DFT results

zinc-blende InP (F-43m), N on P's site next to a vacancy of P, charge +3, Cs symmetry / HSE06 at r²SCAN's lattice / d_min(N–In) at the defect (64-atom host supercell, 1 k-point) 2.151 Å